Relaxed structures from a DFT study of Ir on In's site in InAl7N8 (Cm)

They can include metastable forms and reference structures, such as a clean host or a free molecule. Learned potentials proposed many of the starting structures, and made any amorphous part.

A periodic cell (Al56In7IrN64, atomic moments summing to 1.5 μB), relaxed in r2SCAN:
128
Lattice="-10.1702 -6.3149 -0.003 10.1702 -6.3149 0.003 0.0301 -6.3149 10.9582" pbc="T T T"
In -5.082 -9.463 0.006
N -2.965 -9.479 0.011
Al -0.015 -9.504 0.027
N 1.931 -9.467 0.025
N -8.178 -6.322 0.008
Al -5.109 -6.316 0.033
N -3.159 -6.315 0.028
In 0.008 -6.316 0.004
N 2.121 -6.317 0.007
Al 5.074 -6.316 0.036
N 7.051 -6.317 0.022
In -5.082 -3.171 0.007
N -2.962 -3.151 0.015
N 1.934 -3.168 0.027
Al -0.01 -3.128 0.028
Al -2.514 -11.055 0.96
Al 2.49 -11.053 0.957
N -0.633 -10.967 1.02
N -0.653 -8.02 1.007
Al -7.675 -7.899 0.956
Al -2.528 -7.898 0.953
Al 2.553 -7.892 0.955
Al 7.652 -7.89 0.969
N -5.784 -7.767 1.005
N 4.436 -7.781 1.014
N -5.788 -4.867 1.003
N 4.437 -4.852 1.014
Al -2.526 -4.733 0.954
Al 2.554 -4.742 0.956
N -0.651 -4.611 1.007
N -0.628 -1.67 1.036
Al 5.061 -11.074 2.749
Al -5.108 -7.873 2.748
Al -0.007 -7.918 2.75
Al 0.001 -14.208 2.773
N -3.174 -11.072 2.762
Al -0.004 -11.054 2.76
N 1.906 -11.033 2.775
N -8.262 -7.915 2.774
N -3.187 -7.877 2.755
N 1.91 -7.913 2.762
Al 5.079 -7.875 2.759
N 6.995 -7.873 2.768
N -3.188 -4.754 2.754
Al 5.081 -4.756 2.758
Al -0.006 -4.713 2.75
N 1.911 -4.719 2.763
N -0.71 -9.479 3.517
N -5.796 -6.316 3.527
N 4.378 -6.316 3.525
N -0.711 -3.153 3.519
Al -2.598 -9.472 3.649
Al -2.494 -6.315 3.646
Al -2.489 -12.629 3.659
N -0.572 -12.629 3.686
Al 2.487 -12.63 3.658
Al -7.576 -9.475 3.654
N -5.655 -9.473 3.66
Al 2.592 -9.472 3.655
N 4.514 -9.474 3.662
Al 7.57 -9.474 3.653
N -0.571 -6.315 3.659
Al 2.488 -6.316 3.652
In -5.066 -12.63 5.477
N -2.955 -12.629 5.488
Al -0.008 -12.628 5.528
N 1.945 -12.63 5.511
In -10.151 -9.467 5.471
N -8.038 -9.471 5.483
Al -5.092 -9.472 5.514
N -3.141 -9.471 5.504
In 0.018 -9.476 5.473
N 2.131 -9.474 5.485
Al 5.076 -9.472 5.515
N 7.028 -9.472 5.507
In -5.059 -6.315 5.478
N -2.948 -6.314 5.481
Al -0.009 -6.314 5.519
N 1.945 -6.315 5.504
Al -2.526 -14.206 6.438
Al 2.565 -14.21 6.437
Al -2.526 -11.052 6.439
Al 7.655 -11.05 6.433
Al -7.606 -11.049 6.428
Al 2.564 -11.049 6.437
Al -2.514 -7.892 6.431
Al 2.563 -7.897 6.431
N -0.647 -14.095 6.501
N -0.647 -11.162 6.501
N -5.728 -10.937 6.494
N 4.443 -10.938 6.496
N -5.726 -8.007 6.494
N 4.441 -8.007 6.496
N -0.637 -7.784 6.498
N -0.639 -4.843 6.495
Al 0.023 -17.357 8.242
N -3.172 -14.222 8.247
Al 0.009 -14.185 8.24
N 1.928 -14.191 8.246
N -8.241 -11.061 8.234
Al 0.008 -11.07 8.241
N 1.927 -11.069 8.246
Al -5.09 -11.036 8.24
N -3.171 -11.035 8.249
Al 5.096 -11.029 8.236
N 7.012 -11.031 8.242
Al -5.072 -7.913 8.234
N -3.155 -7.909 8.241
Al 0.023 -7.891 8.249
N 1.929 -7.884 8.236
Al 5.079 -7.908 8.242
N -0.694 -12.628 9.008
N -5.772 -9.469 9.008
N 4.396 -9.474 9.01
N -0.68 -6.303 8.953
Al -2.478 -15.783 9.134
N -0.561 -15.775 9.14
Al 2.51 -15.786 9.136
Al -7.61 -12.631 9.131
Al -2.581 -12.629 9.134
Al 2.613 -12.63 9.136
N 4.54 -12.629 9.145
Al 7.584 -12.625 9.121
Al -2.477 -9.473 9.136
N -0.561 -9.479 9.142
Al 2.509 -9.474 9.135
N -5.676 -12.629 9.155
Ir -0.017 -6.345 10.856

A periodic cell (Al56In7IrN64, charge +2), relaxed in r2SCAN with forces of up to 0.10 eV/Å left:
128
Lattice="-10.1702 -6.3149 -0.003 10.1702 -6.3149 0.003 0.0301 -6.3149 10.9582" pbc="T T T"
In -5.082 -9.454 0.003
N -2.955 -9.481 0.011
N 1.934 -9.466 0.024
Al 0.014 -9.441 0
N -8.275 -6.314 0.02
Al -5.1 -6.314 0.036
N -3.153 -6.315 0.026
In 0.017 -6.316 0.001
N 2.13 -6.315 0.008
Al 5.045 -6.315 0.036
N 7.041 -6.315 0.028
In -5.082 -3.175 0.003
Al 0.015 -3.191 -0.001
N 1.934 -3.163 0.024
N -2.954 -3.149 0.012
Al -2.585 -11.052 0.96
N -0.613 -11.034 0.961
Al 2.507 -11.026 0.974
N -0.652 -8.026 1.012
Al -7.663 -7.918 0.971
Al -2.533 -7.896 0.958
Al 2.562 -7.885 0.963
Al 7.585 -7.893 0.964
N -5.792 -7.761 1.001
N 4.444 -7.785 1.017
N -5.791 -4.868 1
N 4.444 -4.844 1.017
Al -2.532 -4.734 0.958
Al 2.562 -4.745 0.963
N -0.651 -4.606 1.011
N -0.614 -1.597 0.96
Al 0.022 -14.209 2.804
N -3.169 -11.073 2.759
Al 0.022 -11.05 2.803
Al 5.064 -11.074 2.753
N 1.908 -11.033 2.775
N -8.263 -7.912 2.772
Al -5.106 -7.871 2.751
N -3.186 -7.878 2.753
Al 0.003 -7.911 2.755
N 1.914 -7.911 2.762
Al 5.076 -7.875 2.766
N 7.001 -7.871 2.762
N -3.186 -4.752 2.753
Al 5.075 -4.755 2.766
Al 0.003 -4.72 2.755
N 1.914 -4.719 2.763
N -0.714 -9.484 3.494
N -5.795 -6.315 3.523
N 4.378 -6.315 3.526
N -0.714 -3.146 3.494
Al -2.609 -9.47 3.65
Al -2.496 -12.629 3.665
N -0.573 -12.63 3.664
Al 2.499 -12.63 3.669
Al -7.574 -9.481 3.661
N -5.656 -9.471 3.659
Al 2.596 -9.464 3.664
N 4.514 -9.473 3.662
Al 7.561 -9.474 3.653
Al -2.505 -6.315 3.651
N -0.578 -6.315 3.661
Al 2.49 -6.315 3.657
In -5.065 -12.63 5.479
N -2.954 -12.63 5.487
Al -0.008 -12.63 5.527
N 1.94 -12.63 5.509
N -8.048 -9.474 5.486
Al -5.09 -9.471 5.514
N -3.135 -9.471 5.505
In 0.012 -9.469 5.469
N 2.123 -9.472 5.489
Al 5.08 -9.473 5.516
N 7.035 -9.473 5.507
In -5.064 -6.315 5.476
N -2.95 -6.315 5.485
Al -0.001 -6.315 5.514
N 1.945 -6.315 5.508
In 0.011 -3.162 5.469
Al -2.525 -14.205 6.437
Al 2.566 -14.21 6.435
Al -2.525 -11.054 6.437
Al 7.645 -11.053 6.434
Al -7.601 -11.049 6.424
Al 2.566 -11.05 6.435
Al -2.525 -7.891 6.431
Al 2.569 -7.896 6.427
N -0.644 -14.102 6.493
N -0.644 -11.158 6.492
N -5.728 -10.937 6.494
N 4.445 -10.937 6.494
N -5.726 -8.007 6.492
N 4.443 -8.007 6.497
N -0.643 -7.77 6.514
N -0.643 -4.86 6.516
Al 0.047 -17.328 8.225
N -3.17 -14.224 8.249
Al 0.015 -14.183 8.229
N 1.928 -14.188 8.245
N -8.239 -11.06 8.245
Al 0.015 -11.077 8.229
N 1.928 -11.072 8.245
Al -5.087 -11.036 8.238
N -3.17 -11.035 8.249
Al 5.093 -11.031 8.233
N 7.021 -11.036 8.25
Al -5.077 -7.913 8.23
N -3.149 -7.908 8.247
Al 0.046 -7.931 8.223
N 1.931 -7.885 8.248
Al 5.083 -7.909 8.241
N -0.686 -12.63 9.007
N -5.766 -9.47 9.006
N 4.404 -9.475 9.009
Al -2.478 -15.78 9.13
N -0.553 -15.785 9.146
Al 2.524 -15.774 9.129
Al -7.596 -12.63 9.109
Al -2.575 -12.63 9.128
Al 2.62 -12.63 9.131
N 4.549 -12.629 9.147
Al 7.532 -12.63 9.132
Al -2.478 -9.479 9.13
N -0.553 -9.475 9.145
Al 2.524 -9.486 9.129
N -0.648 -6.315 9.102
N -5.683 -12.629 9.168
Ir 10.082 -12.631 10.945

A periodic cell (Al56In7IrN64, charge -2, atomic moments summing to 1.6 μB), relaxed in r2SCAN with forces of up to 0.13 eV/Å left:
128
Lattice="-10.1702 -6.3149 -0.003 10.1702 -6.3149 0.003 0.0301 -6.3149 10.9582" pbc="T T T"
Al -0.032 -9.576 0.035
N -2.982 -9.487 0.001
N 1.931 -9.452 0.024
Ir -9.67 -6.316 0.015
Al -5.242 -6.314 0.036
N -3.188 -6.315 0.028
In -0.02 -6.315 0.009
N 2.096 -6.315 0.008
Al 5.02 -6.315 0.041
N 6.927 -6.315 0.027
N 1.931 -3.178 0.024
N -2.982 -3.144 0.001
Al -0.032 -3.054 0.035
Al -2.536 -11.093 0.929
Al -2.555 -7.905 0.946
Al 7.634 -7.852 0.933
Al -2.556 -4.725 0.947
N -0.71 -11.014 0.986
Al 2.521 -11.048 0.954
N -0.669 -8.04 1
Al -7.649 -7.896 0.951
Al 2.524 -7.892 0.955
N -5.73 -7.825 1.045
N 4.398 -7.78 1.021
N -5.73 -4.804 1.045
N 4.398 -4.85 1.021
Al 2.524 -4.737 0.955
N -0.669 -4.589 1.001
N -0.711 -1.615 0.986
Al -0.007 -11.09 2.685
Al -0.024 -7.931 2.745
Al 10.163 -7.856 2.687
Al -0.023 -4.7 2.745
N -3.195 -11.077 2.762
Al 5.087 -11.062 2.767
N 1.918 -11.026 2.782
N -8.253 -7.919 2.779
Al -5.082 -7.882 2.764
N -3.166 -7.881 2.775
N 1.894 -7.912 2.768
Al 5.067 -7.874 2.755
N 6.975 -7.868 2.765
Al 5.068 -4.755 2.755
N -3.167 -4.749 2.775
N 1.894 -4.718 2.768
N -0.699 -9.503 3.508
N -5.783 -6.315 3.528
N 4.361 -6.315 3.523
N -0.699 -3.128 3.509
Al -2.49 -12.63 3.648
Al 2.492 -12.63 3.648
Al -2.584 -9.489 3.642
Al 7.586 -9.456 3.645
N -0.576 -12.63 3.682
Al -7.581 -9.47 3.65
N -5.656 -9.476 3.673
Al 2.589 -9.474 3.653
N 4.514 -9.468 3.676
Al -2.488 -6.315 3.659
N -0.57 -6.315 3.667
Al 2.471 -6.315 3.651
N -2.952 -12.63 5.487
Al -0.009 -12.63 5.513
N 1.946 -12.63 5.508
N -8.041 -9.47 5.478
Al -5.083 -9.469 5.512
N -3.13 -9.466 5.506
In 0.012 -9.461 5.476
N 2.129 -9.475 5.481
Al 5.087 -9.475 5.515
N 7.04 -9.478 5.509
In -5.057 -6.315 5.48
N -2.945 -6.315 5.496
Al -0.011 -6.315 5.538
N 1.944 -6.315 5.505
In 5.108 -6.315 5.471
In 0.013 -3.169 5.476
Al -2.516 -14.208 6.435
Al 2.555 -14.212 6.435
Al -2.516 -11.051 6.435
Al -7.606 -11.042 6.424
Al 2.555 -11.048 6.434
Al 2.564 -7.903 6.426
N -0.64 -14.098 6.494
N -0.64 -11.162 6.494
Al 7.666 -11.057 6.46
N -5.723 -10.933 6.479
N 4.437 -10.938 6.493
N -5.733 -8.006 6.49
N 4.447 -8.012 6.482
Al -2.504 -7.887 6.457
N -0.628 -7.775 6.537
N -0.629 -4.854 6.537
N -3.159 -14.235 8.236
Al -0.006 -14.196 8.245
N 1.912 -14.189 8.24
Al 5.081 -14.225 8.24
N -8.237 -11.057 8.21
Al -0.006 -11.063 8.244
N 1.912 -11.07 8.239
Al -5.073 -11.028 8.224
N -3.158 -11.025 8.236
Al 5.082 -11.034 8.24
N 6.988 -11.037 8.249
N -3.183 -7.907 8.246
N 1.933 -7.888 8.212
Al 5.097 -7.916 8.227
Al 10.178 -11.117 8.341
Al 0.007 -7.828 8.338
N -0.71 -12.63 9.005
N -5.786 -9.473 8.996
N 4.383 -9.472 8.999
Al -2.479 -15.798 9.135
N -0.566 -15.782 9.144
Al 2.493 -15.792 9.132
Al -7.574 -12.63 9.088
N -5.612 -12.63 9.08
Al -2.608 -12.63 9.14
Al 2.584 -12.629 9.136
N 4.499 -12.629 9.139
Al -2.48 -9.461 9.135
N -0.567 -9.478 9.144
Al 2.493 -9.468 9.132
N -0.746 -6.315 9.089
Al 7.591 -12.63 9.179
N -7.626 -12.63 10.924
In 5.113 -15.776 10.956
In 5.114 -9.484 10.956

A periodic cell (Al56In7IrN64, charge -1, atomic moments summing to 2.3 μB), relaxed in r2SCAN:
128
Lattice="-10.1702 -6.3149 -0.003 10.1702 -6.3149 0.003 0.0301 -6.3149 10.9582" pbc="T T T"
N -2.967 -9.484 0.006
Al -0.021 -9.534 0.031
N 1.936 -9.469 0.03
In 5.095 -9.465 0.003
N -7.906 -6.315 0.014
Al -5.13 -6.315 0.039
N -3.158 -6.315 0.03
In -0.007 -6.315 0.005
N 2.106 -6.315 0.008
Al 5.04 -6.315 0.041
N 6.968 -6.315 0.028
N 1.936 -3.161 0.03
In 5.095 -3.165 0.003
N -2.967 -3.147 0.006
Al -0.021 -3.097 0.03
Al -2.521 -11.08 0.942
Al 7.649 -7.864 0.945
Al 2.543 -11.055 0.957
N -0.67 -10.974 1.01
N -0.653 -8.026 1.006
Al -7.628 -7.89 0.954
Al -2.533 -7.906 0.953
Al 2.537 -7.894 0.956
N -5.729 -7.795 1.026
N 4.413 -7.78 1.022
N -5.729 -4.835 1.025
N 4.412 -4.849 1.022
Al -2.533 -4.724 0.953
Al 2.537 -4.736 0.957
N -0.653 -4.604 1.006
N -0.67 -1.656 1.01
Al -0.002 -11.065 2.726
Al 10.168 -7.88 2.729
N -3.184 -11.073 2.762
N 1.918 -11.032 2.772
N -8.252 -7.913 2.769
Al -5.082 -7.879 2.758
N -3.165 -7.878 2.769
Al -0.011 -7.924 2.751
N 1.905 -7.913 2.768
Al 5.075 -7.874 2.759
N 6.987 -7.872 2.765
Al -5.083 -4.751 2.758
N -3.166 -4.752 2.769
Al 5.075 -4.755 2.759
Al -0.011 -4.706 2.752
N 1.905 -4.716 2.768
N -0.699 -9.489 3.519
N -5.781 -6.315 3.527
N 4.371 -6.315 3.528
N -0.7 -3.141 3.519
Al -2.487 -12.63 3.65
Al -2.587 -9.482 3.647
N -0.571 -12.63 3.679
Al 2.496 -12.63 3.651
Al -7.577 -9.47 3.654
N -5.653 -9.472 3.668
Al 2.593 -9.475 3.657
N 4.517 -9.472 3.671
Al 7.583 -9.463 3.651
Al -2.482 -6.315 3.656
N -0.564 -6.315 3.666
Al 2.482 -6.315 3.652
In -5.063 -12.63 5.475
N -2.952 -12.63 5.485
Al -0.007 -12.63 5.515
N 1.947 -12.63 5.508
N -8.038 -9.472 5.485
Al -5.088 -9.473 5.515
N -3.135 -9.471 5.505
In 0.019 -9.47 5.478
N 2.133 -9.472 5.487
Al 5.082 -9.471 5.518
N 7.035 -9.473 5.508
In -5.056 -6.315 5.483
N -2.944 -6.315 5.49
Al -0.006 -6.315 5.532
N 1.948 -6.315 5.505
In 0.019 -3.161 5.478
Al -2.518 -14.207 6.436
Al 2.562 -14.211 6.437
Al -2.518 -11.052 6.436
Al 7.659 -11.054 6.45
Al -7.607 -11.049 6.435
Al 2.562 -11.048 6.436
Al -2.511 -7.89 6.447
Al 2.563 -7.895 6.438
N -0.641 -14.095 6.495
N -0.641 -11.165 6.495
N -5.725 -10.937 6.491
N 4.441 -10.936 6.495
N -5.73 -8.008 6.493
N 4.445 -8.007 6.494
N -0.633 -7.784 6.511
N -0.634 -4.846 6.512
N -3.161 -14.229 8.241
Al 0.002 -14.194 8.241
N 1.92 -14.192 8.245
Al 5.086 -14.228 8.241
N -8.238 -11.065 8.233
Al 0.002 -11.066 8.241
N 1.919 -11.068 8.244
Al -5.078 -11.036 8.235
N -3.161 -11.03 8.241
Al 5.086 -11.031 8.24
N 6.995 -11.032 8.247
N -3.175 -7.913 8.244
N 1.932 -7.88 8.236
Al 5.092 -7.908 8.239
Al 10.181 -11.088 8.29
Al 0.011 -7.857 8.286
N -0.698 -12.63 9.004
N -5.779 -9.474 9.002
N 4.391 -9.47 9.005
N -0.739 -6.315 9
Al -2.475 -15.793 9.135
N -0.561 -15.78 9.14
Al 2.501 -15.793 9.138
Al -7.578 -12.63 9.138
N -5.633 -12.629 9.131
Al -2.59 -12.63 9.134
Al 2.597 -12.63 9.136
N 4.514 -12.629 9.142
Al -2.475 -9.467 9.135
N -0.561 -9.479 9.14
Al 2.501 -9.467 9.138
Al 7.58 -12.63 9.156
Ir -9.951 -12.63 10.89

A periodic cell (Al56In7IrN64, charge +1, atomic moments summing to 0.8 μB), relaxed in r2SCAN with forces of up to 0.10 eV/Å left:
128
Lattice="-10.1702 -6.3149 -0.003 10.1702 -6.3149 0.003 0.0301 -6.3149 10.9582" pbc="T T T"
In -5.082 -9.454 0.011
N -2.954 -9.485 0.022
Al -0.002 -9.487 0.027
N 1.927 -9.472 0.03
N -8.267 -6.314 0.002
Al -5.107 -6.315 0.036
N -3.159 -6.315 0.036
In 0.009 -6.315 0.013
N 2.122 -6.315 0.014
Al 5.064 -6.314 0.035
N 7.062 -6.314 0.019
In -5.083 -3.175 0.011
N 1.926 -3.158 0.029
N -2.954 -3.144 0.022
Al -0.003 -3.141 0.025
Al -2.547 -11.057 0.975
Al 2.485 -11.051 0.967
N -0.618 -11.036 1.026
N -0.653 -8.035 1.012
Al -7.685 -7.893 0.963
Al -2.53 -7.897 0.961
Al 2.558 -7.889 0.962
Al 7.621 -7.886 0.977
N -5.8 -7.759 1.004
N 4.442 -7.781 1.014
N -5.8 -4.871 1.003
N 4.442 -4.847 1.014
Al -2.53 -4.732 0.961
Al 2.557 -4.739 0.961
N -0.653 -4.594 1.01
N -0.619 -1.59 1.022
Al 0.012 -14.193 2.796
N -3.173 -11.075 2.769
Al 0.013 -11.065 2.797
Al 5.058 -11.074 2.753
N 1.909 -11.035 2.783
N -8.262 -7.909 2.779
Al -5.112 -7.871 2.75
N -3.191 -7.877 2.756
Al -0.002 -7.917 2.754
N 1.912 -7.913 2.766
Al 5.077 -7.875 2.763
N 6.997 -7.87 2.772
N -3.191 -4.753 2.755
Al 5.077 -4.755 2.763
Al -0.002 -4.712 2.752
N 1.912 -4.717 2.766
N -0.712 -9.487 3.503
N -5.795 -6.315 3.53
N 4.38 -6.315 3.527
N -0.712 -3.142 3.501
Al -2.497 -6.315 3.646
Al -2.492 -12.629 3.673
N -0.573 -12.629 3.702
Al 2.495 -12.63 3.671
Al -7.572 -9.475 3.658
N -5.654 -9.472 3.662
Al -2.604 -9.471 3.652
Al 2.599 -9.469 3.661
N 4.517 -9.472 3.664
Al 7.566 -9.474 3.654
N -0.571 -6.314 3.653
Al 2.492 -6.315 3.655
In -5.064 -12.63 5.48
N -2.953 -12.63 5.497
Al -0.005 -12.63 5.547
N 1.946 -12.63 5.519
In -10.153 -9.464 5.464
N -8.04 -9.471 5.485
Al -5.091 -9.472 5.516
N -3.138 -9.474 5.505
In 0.018 -9.482 5.468
N 2.131 -9.474 5.487
Al 5.08 -9.472 5.519
N 7.032 -9.472 5.507
In -5.06 -6.315 5.481
N -2.948 -6.315 5.481
Al -0.007 -6.316 5.509
N 1.943 -6.315 5.505
Al -2.528 -14.208 6.445
Al 2.567 -14.211 6.442
Al -2.528 -11.052 6.445
Al 7.649 -11.051 6.428
Al -7.6 -11.049 6.424
Al 2.568 -11.049 6.442
Al -2.521 -7.894 6.425
Al 2.57 -7.896 6.427
N -0.647 -14.102 6.51
N -0.648 -11.159 6.511
N -5.726 -10.937 6.497
N 4.446 -10.937 6.5
N -5.725 -8.008 6.497
N 4.444 -8.007 6.5
N -0.641 -7.783 6.489
N -0.642 -4.848 6.491
Al 0.038 -17.345 8.211
Al 0.014 -14.186 8.247
N -8.24 -11.061 8.234
Al 0.014 -11.075 8.247
Al -5.09 -11.036 8.244
Al 5.097 -11.029 8.239
N 7.02 -11.033 8.243
Al -5.074 -7.915 8.235
N -3.151 -7.912 8.24
Al 0.039 -7.916 8.21
N 1.93 -7.885 8.237
Al 5.081 -7.909 8.246
N -3.17 -14.224 8.258
N 1.929 -14.192 8.253
N 1.929 -11.068 8.252
N -3.17 -11.036 8.258
N -0.691 -12.631 9.018
N -5.769 -9.47 9.013
N 4.401 -9.475 9.015
N -0.661 -6.318 8.97
Al -2.48 -15.786 9.14
N -0.556 -15.794 9.149
Al 2.516 -15.783 9.136
Al -7.611 -12.63 9.125
Al -2.578 -12.63 9.141
Al 2.615 -12.63 9.14
N 4.545 -12.629 9.148
Al 7.563 -12.63 9.109
Al -2.48 -9.474 9.139
N -0.556 -9.467 9.148
Al 2.516 -9.477 9.136
N -5.686 -12.63 9.164
Ir 10.054 -12.629 10.858

A periodic cell (Al56In7IrN64, charge +3, atomic moments summing to 0.8 μB), relaxed in r2SCAN:
128
Lattice="-10.1702 -6.3149 -0.003 10.1702 -6.3149 0.003 0.0301 -6.3149 10.9582" pbc="T T T"
In -5.082 -9.453 -0.001
N -2.946 -9.484 0.015
N 1.934 -9.469 0.022
N -8.309 -6.313 0.017
Al -5.094 -6.314 0.03
N -3.154 -6.315 0.028
N 2.131 -6.315 0.008
Al 5.027 -6.315 0.034
N 7.028 -6.316 0.034
Ir 10.073 -6.322 0.02
In -5.082 -3.177 -0.001
N 1.932 -3.161 0.022
N -2.944 -3.146 0.016
N -0.605 -11.045 0.921
N -0.596 -1.589 0.93
Al -2.626 -11.057 0.963
Al 2.517 -11.002 0.994
N -0.65 -8.03 1.01
Al -7.653 -7.944 0.99
Al -2.531 -7.892 0.961
Al 2.563 -7.882 0.967
Al 7.544 -7.889 0.967
N -5.796 -7.758 0.998
N 4.445 -7.789 1.017
N -5.796 -4.872 0.998
N 4.444 -4.84 1.017
Al -2.531 -4.739 0.962
Al 2.562 -4.748 0.967
N -0.65 -4.602 1.01
Al 0.016 -14.209 2.829
N -3.168 -11.072 2.762
Al 0.015 -11.05 2.824
Al 5.064 -11.074 2.755
N 1.895 -11.032 2.774
N -8.275 -7.912 2.771
Al -5.107 -7.87 2.753
N -3.19 -7.876 2.751
Al 0.003 -7.906 2.754
N 1.912 -7.911 2.763
Al 5.071 -7.877 2.769
N 7.004 -7.873 2.766
N -3.189 -4.753 2.751
Al 5.07 -4.753 2.769
Al 0.003 -4.723 2.755
N 1.913 -4.718 2.764
N -0.718 -9.484 3.488
N -5.801 -6.314 3.52
N 4.38 -6.315 3.526
N -0.717 -3.147 3.491
Al -2.503 -6.315 3.65
Al -2.506 -12.629 3.671
N -0.581 -12.628 3.662
Al 2.499 -12.629 3.672
Al -7.573 -9.487 3.665
N -5.657 -9.469 3.66
Al -2.615 -9.463 3.652
Al 2.597 -9.458 3.667
N 4.514 -9.475 3.663
Al 7.556 -9.481 3.656
N -0.575 -6.315 3.662
Al 2.491 -6.315 3.659
In -5.067 -12.63 5.482
N -2.956 -12.63 5.489
Al -0.009 -12.629 5.533
N 1.935 -12.63 5.505
N -8.054 -9.473 5.484
Al -5.091 -9.469 5.516
N -3.136 -9.469 5.504
In 0.005 -9.463 5.474
N 2.116 -9.472 5.486
Al 5.079 -9.475 5.519
N 7.034 -9.475 5.507
In -5.065 -6.315 5.475
N -2.952 -6.314 5.481
Al -0.002 -6.314 5.515
N 1.942 -6.315 5.509
In 0.006 -3.166 5.475
Al -2.529 -14.207 6.436
Al 2.563 -14.209 6.433
Al -2.53 -11.052 6.437
Al 2.563 -11.051 6.433
Al 7.638 -11.056 6.433
Al -7.6 -11.048 6.419
Al -2.533 -7.887 6.43
Al 2.569 -7.897 6.421
N -0.648 -14.103 6.489
N -0.649 -11.156 6.489
N -5.729 -10.936 6.495
N 4.441 -10.938 6.494
N -5.729 -8.006 6.491
N 4.44 -8.008 6.498
N -0.648 -7.762 6.524
N -0.647 -4.867 6.526
Al 0.052 -17.317 8.224
N -3.169 -14.223 8.249
Al 0.017 -14.176 8.223
N 1.929 -14.191 8.245
N -8.24 -11.062 8.244
Al 0.016 -11.083 8.223
N 1.928 -11.069 8.244
Al -5.084 -11.034 8.236
N -3.169 -11.037 8.25
Al 5.092 -11.031 8.231
Al -5.078 -7.913 8.227
N -3.147 -7.908 8.249
Al 0.049 -7.94 8.223
N 1.927 -7.883 8.246
Al 5.086 -7.91 8.239
N 7.023 -11.037 8.252
N -0.688 -12.63 9.006
N -5.762 -9.47 9.006
N 4.407 -9.475 9.009
Al -2.481 -15.778 9.127
N -0.555 -15.78 9.139
Al 2.53 -15.773 9.125
Al -7.587 -12.631 9.082
Al -2.576 -12.63 9.13
Al 2.617 -12.63 9.129
N 4.547 -12.63 9.145
Al 7.504 -12.63 9.138
Al -2.482 -9.482 9.126
N -0.556 -9.477 9.137
Al 2.529 -9.487 9.124
N -5.687 -12.63 9.167
N -0.655 -6.307 9.153
Al 0.052 -15.733 10.936
Al 0.05 -9.53 10.934
In 0.047 -12.631 10.956

A periodic cell (Al28In3IrN32, charge -2, atomic moments summing to 1.6 μB), relaxed in r2SCAN with forces of up to 0.15 eV/Å left:
64
Lattice="-5.0701 6.3149 5.4776 5.0701 6.3149 -5.4776 -5.1002 6.3149 -5.4806" pbc="T T T"
Al -0.06 11.083 -8.19
N -0.747 9.506 -7.404
Al -2.633 9.491 -7.283
Al -2.521 12.641 -7.277
Al -2.608 15.78 -7.314
N -0.602 12.649 -7.231
N 2.099 9.47 -5.476
In -5.095 12.683 -5.466
Al -5.082 15.984 -5.479
Al -0.136 6.334 -5.437
N 1.811 6.334 -5.434
N -2.82 6.358 -5.446
Al -5.131 9.418 -5.421
N -3.166 9.504 -5.428
In -0.01 9.511 -5.437
N -2.978 12.634 -5.443
Al -0.032 12.639 -5.378
N -3.119 15.754 -5.45
Al -2.582 7.922 -4.502
Al 2.567 7.872 -4.532
N -5.776 7.998 -4.455
N -5.737 10.956 -4.492
Al -2.532 11.071 -4.476
Al -2.543 14.209 -4.495
N -5.744 14.406 -4.491
N -0.692 7.82 -4.442
N -0.649 11.182 -4.375
N -5.849 17.303 -4.394
Al -5.125 7.895 -2.758
N -3.208 4.732 -2.702
Al -0.042 4.764 -2.701
N 1.867 4.774 -2.68
N -3.206 7.928 -2.691
Al -0.032 7.89 -2.712
N 1.885 7.868 -2.701
Al -5.131 11.042 -2.732
N -3.221 11.044 -2.69
N -3.228 14.25 -2.706
Al -5.137 14.269 -2.732
Al 0.021 11.127 -2.528
N -5.797 9.474 -1.956
N -0.844 12.69 -1.965
N -0.735 6.327 -1.945
N -5.693 12.651 -1.85
Al -2.52 3.166 -1.822
N -0.6 3.184 -1.799
Al -2.624 6.333 -1.821
N -0.617 9.449 -1.819
Al -2.519 9.486 -1.807
Al -7.655 12.614 -1.814
Al -2.673 12.654 -1.782
Ir -9.936 12.38 -0.189
N -3.143 6.336 0.042
In -5.104 9.479 0.007
N -2.995 9.509 0.02
Al -2.513 4.728 0.938
Al -7.672 11.066 0.933
Al -2.521 7.942 0.959
Al -2.579 11.106 0.966
N -5.765 11.157 1.041
N -5.734 7.798 1.058
N -3.123 4.725 2.718
Al -5.105 7.883 2.827
N -3.178 7.901 2.766

A periodic cell (Al28In3IrN32, charge -2, atomic moments summing to 1.6 μB), relaxed in r2SCAN with forces of up to 0.16 eV/Å left:
64
Lattice="-5.0701 6.3149 5.4776 5.0701 6.3149 -5.4776 -5.1002 6.3149 -5.4806" pbc="T T T"
Al -0.037 11.07 -8.214
N -0.742 9.494 -7.441
Al -2.623 9.486 -7.312
Al -2.512 12.63 -7.293
Al -2.623 15.774 -7.312
N -0.596 12.63 -7.248
N 1.815 6.315 -5.451
Al -5.113 9.355 -5.461
In 0.002 9.45 -5.488
N 2.117 9.438 -5.476
N -3.161 9.481 -5.455
In -5.088 12.63 -5.476
N -2.972 12.63 -5.456
N -3.16 15.779 -5.454
Al -5.112 15.904 -5.461
N -2.968 6.315 -5.385
Al -0.133 6.316 -5.449
Al -0.035 12.63 -5.407
N -0.708 7.793 -4.455
Al 2.582 7.842 -4.541
Al -2.607 7.881 -4.514
N -5.744 10.904 -4.509
Al -2.54 11.047 -4.506
N -0.652 11.132 -4.466
Al -2.54 14.212 -4.506
N -5.744 14.356 -4.509
N -5.735 7.933 -4.443
N -5.734 17.326 -4.444
N -3.195 4.715 -2.683
Al -0.027 4.759 -2.729
N 1.891 4.772 -2.715
Al -5.108 7.875 -2.737
N -3.196 7.916 -2.683
Al -0.027 7.872 -2.729
N 1.892 7.859 -2.714
Al -5.163 11.021 -2.742
N -3.25 11.015 -2.718
Al -0.002 11.064 -2.674
Al -5.163 14.238 -2.742
N -3.25 14.245 -2.718
N -0.921 12.629 -2.22
N -0.722 6.316 -1.955
N -5.813 9.451 -1.964
Al -2.513 3.151 -1.828
N -0.6 3.184 -1.831
Al -2.61 6.315 -1.824
N -0.601 9.446 -1.83
Al -2.513 9.48 -1.828
Al -7.772 12.63 -1.763
N -5.738 12.63 -1.842
Al -2.714 12.63 -1.824
Ir -0.015 12.63 -0.464
N -3.142 6.315 0.032
In -5.068 9.494 -0.011
N -2.953 9.507 0.003
Al -2.517 4.71 0.936
Al -2.516 7.92 0.937
Al -2.487 11.103 0.937
N -5.722 7.813 1.012
Al -7.677 11.064 0.964
N -5.777 11.152 1.022
N -3.152 4.712 2.719
N -3.152 7.919 2.719
Al -5.072 7.88 2.805
